First-principles data

Compound & Space group & System & Method & Result \\
\hline
monoclinic AgCd$_2$GaSe$_4$ & #6 & silicon dopant on a gallium site (SiGa), 1 in 4 & DFT (r2SCAN) & a 6.927 Å; unit-cell edge length b 4.278 Å; unit-cell edge length c 7.375 Å; mean dopant–neighbour distance over the 4 closest atoms 2.361 Å; volume change per atom 0.303 % \\
trigonal Fe$_2$Co$_3$Pd & #156 & nickel dopant on a cobalt site (NiCo) (site 3 of 3), 16.7% Ni & DFT-PBEsol & mean density of states in a window of roughly ±0.4 eV centred on E$_F$ 1.204 states/eV per atom; spin polarisation of the electronic states near the Fermi level -40.48 %; net spin magnetic moment per cell 19.29 Bohr magnetons; highest spin moment of any atom 2.595 Bohr magnetons \\